DFT results

amorphous InGaZnO4 quenched at 270 K/ps, O atom (bonded to 2 In, 1 Ga and 1 Zn; 3.48 Å from the defect) at interstitial H (charge -1; as H on metal; nearest metals Zn at 1.6 Å, In at 1.8 Å, Ga at 2.5 Å, Zn at 3.0 Å and In at 3.2 Å) by LAK on r²SCAN geometries (remark: such values missed their lab check; a learned potential made the glass; usually not the lowest form at this charge) -> quadrupole coupling C_Q of ¹⁷O -2.13 MHz